Simulation summary

Compound & Symmetry & Case & Functional & Remark & Result \\
\hline
LiTlO & P63mc & - & LDA & doubtful: it includes the strain energy of another functional's geometry & relative energy vs. the Pmmn polymorph 82.52 meV atom⁻¹ \\
AlLiYLa & P4mm & - & r2SCAN & - & E_form -0.2 eV/atom \\
LiSc₂Mg₂ & I4/mmm & (100)-plane biaxial strain: +1% & r2SCAN & - & lattice parameter c 18.79 Å; density ρ 2.147 g/cm³; average nearest-neighbor distance 3.017 Å; shortest Sc–neighbor distance in the first coordination shell 2.980 Å; distance from Sc to its farthest first-shell neighbor 3.494 Å; εzz (z normal to the (100) plane) -0.967 % \\
HgSn₂Pb₃S₆ & C2/m & - & PBEsol & - & E_form -0.4 eV/atom \\